First-principles data

| formula | symmetry | case | theory | result |
|---|---|---|---|---|
| Nb4Mn4Ru4Al3Ga | P-43m | - | optB88-vdW | electronic density of states near the Fermi level (within about 0.4 eV) 0.873 states/eV per atom; spin polarization near the Fermi level -59.66 %; highest spin moment of any atom 0.922 μB |
| HfRhPb | Pnma, orthorhombic | +1.5% axial strain in the [100] direction | N12 | electronic density of states near the Fermi level (within about 0.4 eV) 0.588 states/eV per atom |
| Co3PtSe4S4 | C2/m | on the lattice of Co3NiSe4S4 | r²SCAN+rVV10 | electronic density of states near the Fermi level (within about 0.4 eV) 0.507 states/eV per atom |
| NbMo₃Se₅Te₃ | P3m1, trigonal | - | rVV10 | electronic density of states near the Fermi level (within about 0.4 eV) 0.261 states/eV per atom; spin polarization near the Fermi level -4.55 %; highest spin moment of any atom 0.344 μB |